DFT results

Compound	Symmetry	Case	Method	Remark	Result
reaction Ru(acac)2(CO)2* + O* → Ru(acac)2(CO)* + CO2* on Ru(0001) precovered with 7.5 O per nm²	-	1.59 nm² cell, acac: acetylacetonate	r2SCAN+rVV10//rev-vdW-DF2	the same calculation in rev-vdW-DF2 missed its lab check on clean surfaces' barriers; only an estimate, as no saddle converged	E_TS − E_IS, with the reactants adsorbed separately as the initial state 1.93 eV
(-111)-oriented monoclinic ZrO2 after surface hydroxylation (4.5 × 10¹⁴ OH/cm² in bridging sites)	-	surface O atom (bonded to Zr, and to B of the adsorbate; accepting an H bond from O; 0.3 Å above the adsorbate-free surface's top heavy atom) beside the adsorbed product of the step O-H* + BCl3 → O-BCl2* + HCl, adsorbate coverage of 0.75 per nm²	r2SCAN on r2SCAN+rVV10 geometries	the product may have lower forms	Bader atomic charge q(O) in the electronic ground state -1.47 e; Bader charge of O with the core hole (hole charge included) -0.86 e
silicon carbide	P63mc	6H, uniaxial tensile stress along [10-10]	r2SCAN	-	transverse strain ε_⊥ orthogonal to [-12-10] and the load under an applied tensile strain of 15% -1.1 %; transverse strain ε_⊥ orthogonal to [-12-10] and the load under an applied tensile strain of 17.5% -1.1 %; transverse strain ε_⊥ orthogonal to [-12-10] and the load under an applied tensile strain of 18.8% -1.1 %; transverse strain ε_⊥ orthogonal to [-12-10] and the load under an applied tensile strain of 20% -1.1 %
In/Sb co-substituted anatase TiO2 with 1 In and 1 Sb on the Ti sublattice per 16 f.u.	-	zero-stress geometry in Pm, lowest-energy atomic arrangement found, directions of the perfect anatase cell, taking a ≤ b	LDA	the same calculation in r2SCAN+rVV10 missed its lab check; functionals disagree on whether it's polar; the cell is polar, so this may be a frozen ferroelectric's response	a-axis soft-mode frequency 36 cm-1; soft-mode frequency ω_s in the b direction 244 cm-1; polar soft-mode frequency ω_SM along c 320 cm-1; soft-mode fraction of the ionic dielectric constant along a 0.61; soft-mode fraction of the ionic dielectric tensor component ε_ion,bb 0.54; relative contribution of the soft mode to the lattice dielectric constant along c 0.21
pristine monoclinic HfO2(-111)	-	Cl atom (bonded to 3 F, and to O of the surface) of intact adsorbed ClF3, adsorbate coverage of 0.76 per nm²	r2SCAN+rVV10	at best metastable, as a reacted form is lower	shortest Cl–F bond 1.73 Å; length of the longest chlorine–fluorine bond 1.93 Å; chlorine–oxygen bond distance to the surface 1.91 Å; z − z(top heavy atom of the adsorbate-free surface) 1.4 Å
dissociation of adsorbed CH3NH2 into CH3NH* and H* on Al-terminated ZrAl3(110) (D0₂₃ structure)	-	-	harmonic transition-state theory on optB88-vdW//rev-vdW-DF2	the same calculation in rev-vdW-DF2 missed its lab check on barriers; a stray imaginary mode, so a lower structure may lie near	log10 k_fwd (s⁻¹) at 200 °C 4.8; log10 k_fwd (s⁻¹) at 300 °C 6.3; log10 k_fwd (s⁻¹) at 400 °C 7.5; log10 of the reverse rate constant in s⁻¹ at 300 °C, per site at unit coverages -1.6; base-10 logarithm of the reactive sticking coefficient at 300 °C -0.8
Ir(cyclo[CCH2CH2CHCHCH2CH2CH])(MeCp) adsorbed on Ir(111) precovered with 3.7 N per nm²	-	1.61 nm² cell	rev-vdW-DF2	this method missed its lab check on clean surfaces; an adsorbate's ring lies on the surface, and has nearly left its metal	formation energy with Ir(s), CH4(g) and H2(g) as reference states 12.06 eV; change in adsorbate binding energy from the clean surface (positive = weakened, negative = strengthened) 0.71 eV
clean c-TaN(100) with a distorted structure	-	F atom (bonded to Si) of intact adsorbed SiF4, adsorbate coverage of 0.65 per nm²	r2SCAN ΔSCF on r2SCAN+rVV10 geometries	not checked against measurements; the thin slab distorts; the surface is metastable, as it has a lower form; partly dissociated, with a bond stretched by over 18%; the slab is probably too thin, so it may be 0.4 eV off	ΔBE(F 1s) vs. F bonded to Si in SiF4(g) (adsorbate-free surface work function Φ added) -5.19 eV; F 1s BE shift, initial-state part (adsorbate-free surface WF added, reference: F bonded to Si in gas-phase SiF4) -2.54 eV; F 1s BE shift due to final-state effects, referenced to F bound to Si in SiF4 vapor (WF of the adsorbate-free surface added to the BE) -2.65 eV